Calculated properties

Q: What does LDA give for P substituting for Sb (next to 1 Al and 3 In) in InAlAsSb [Pm] (1 in 6)?
A: The substitution energy is -0.53 eV.

Task: estimate the PBEsol+D3(BJ) result for Al₂GaInCu₄S₈ [No. 38] (remark: doubtful: it includes the strain energy of another functional's geometry).
Answer: formation energy referenced to the I4̄2m phases of Cu₂InAlS₄ and Cu₂GaAlS₄ 3.553 meV atom⁻¹

Q: What does r2SCAN give for a neutral Se vacancy (site 6 of 6) in Rb2Si2Se5 [C2/c] (36-atom cell, from the pure elements)?
A: The defect formation energy is 1.62 eV.

Task: estimate the PBEsol result for Ti₆C₃N₂ [No. 12].
Answer: formation energy per atom -1.35 eV per atom

Task: estimate the HSEsol result for In₄Al₅GaAs₈Bi₂ [No. 5].
Answer: computed energy gap 0.63 eV

Q: What does PBEsol+DMFT give for TiSi₂C₃ [No. 156]?
A: The largest screened d-shell local moment in the paramagnetic phase is 0.031 μB and the highest instantaneous on-site magnetic moment of the d electrons is 1.464 μB.

Q: What does LDA give for Hg3CdTe4 [Pc]?
A: The formation energy per atom is -0.13 eV per atom.

Q: What does PBEsol give for the (100) surface of SrHg2In2 [I4/mmm] (9.1 Å film)?
A: The E_vac − EF is 3.74 eV.